DFT results

| compound | space group | system | method | remark | result |
|---|---|---|---|---|---|
| bare (010) β-Ga2O3 | - | surface Ga atom (bonded to 5 O, and to F of the adsorbate; 1.6 Å below the adsorbate-free surface's top heavy atom) beside reacted NF3 (split into NO (with O from the slab, with no bond to the surface) and 3 × F (on Ga)), coverage 0.73 per nm² | r²SCAN ΔSCF on r²SCAN+rVV10 geometries | its lab check passed, but had no case like this; the surface is metastable, as it has a lower form; its calibration, in a metal, may not carry over; other products may be lower | Ga 2p3/2 BE (vs. E_vac of the adsorbate-free surface, one-point calibration to experiment) 1123.64 eV |
| zinc-blende ZnS | - | Pd(i) | r²SCAN | the spin is unsure; a lower state may be missing | no. of unpaired e⁻ (charge +2) 0.0; no. of unpaired e⁻ (charge +1) 1; no. of unpaired e⁻ (charge 0) 0.0; Pd site-projected magnetic moment inside the PAW augmentation sphere, defect charge +1 0.54 Bohr magnetons |
| wurtzite GaN | P63mc | Be on Ga's site next to Mn on Ga's site, in its lowest form at each charge | r²SCAN | not checked against measurements | relaxation volume for q = +1, E_F at the VBM -7.1 Å^3; trace of the relaxation volume tensor for q = +1, E_F at the CBM -1.4 Å^3; dΔE_f/dε for (001) in-plane biaxial strain (positive in tension), q = +1, ε_F = 0 at the VBM 158 meV/%; lowest slope of formation energy vs. tensile strain among defect orientations, uniaxial stress along [100], charge +1, Fermi level at the valence band maximum 47 meV/%; max. dE_f/dε over orientations (uniaxial stress ∥ [100], tensile ε > 0, q = +1, E_F = E_VBM) 56 meV/% |
| subsurface interstitial H under the stepped Ru(10-15) surface | - | the most weakly bound atom of an adsorbed layer of 9.9 H atoms/nm² (10 per cell), with the others left on the surface, most stable site 2.15 to 4.3 Å deep | BEEF-vdW on rescaled rev-vdW-DF2 geometries | the same calculation in rev-vdW-DF2 missed its lab check on pure metals | relative energy (on-surface hydrogen taken as zero) 0.70 eV |
| a-InGaZnO (In:Ga:Zn = 1:3:6) | - | O atom (bonded to 1 Ga and 3 Zn; 2.93 Å from the defect) at an O vacancy with one H 3.7 Å away (charge -1; as H on metal; the missing O was bonded to 1 Ga and 3 Zn; the metals nearest to the vacant site are Ga at 1.3 Å, Ga at 1.7 Å, Zn at 2.3 Å, Zn at 3.3 Å and Zn at 3.4 Å) | HSE06 on r²SCAN geometries | such values missed their lab check; a learned potential made the glass; metals trap two of the electrons, and in HSE06 such forms are almost never as stable as charge +1 | ¹⁷O quadrupolar coupling constant C_Q -2.66 MHz |
| O vacancy near the interface of m-ZrO2(001) on a-SiO2 | - | 1.8 Å into the monoclinic ZrO2 from interface 2, at a site bonded to 3 Zr | HSE06 | one site in one model; this method missed its lab check | vertical level above the valence band of monoclinic ZrO2, charge +1 to 0 5.14 eV; relaxation energy after the vertical transition from charge +1 to 0 0.96 eV; vertical level above the valence band of monoclinic ZrO2, charge 0 to +1 3.15 eV; relaxation energy after the vertical transition from charge 0 to +1 1.03 eV; ΔQ = (Σ m_i ΔR_i²)^½ between charge states +1 and 0 2.8 amu^½ Å |
| Ga replacing Si near the interface of an amorphous SiO2 layer on amorphous InGaZnO4 | - | 5.7 Å into the amorphous SiO2 from interface 2, at a site bonded to 4 O | HISS | one site in one model; involves a charge at which the stack's own anions bond to each other; the same calculation in HSE06 missed its lab check | effective electron correlation energy, U_eff, of the defect in charge state 0 -0.77 eV |
| non-crystalline SiO2 with F, in reconstructed form | - | one impact of a neutral 35 eV Ar atom, incident along the normal, aimed at a point 0.1 Å from the highest atom, which is F, on a line that passes 0.10 Å from F 0.8 Å above the top and 1.02 Å from Si 0.4 Å below the top, slab at 0 K | r²SCAN molecular dynamics | one trajectory, not a mean; a learned potential made the glass | distance of closest approach between the projectile and any F atom 1.44 Å; distance of closest approach between the projectile and any O atom 2.47 Å; distance of closest approach between the projectile and any Si atom 2.56 Å |